| compound | symmetry | functional | result |
|---|---|---|---|
| HfZr2S2Se4 | P3m1 | vdW-DF2 | ΔE_f -1.5 eV per atom |
| ZrTiMoN3 | I4mm | r²SCAN | average DOS within approximately ±0.2 eV of the Fermi level 0.464 states/eV per atom |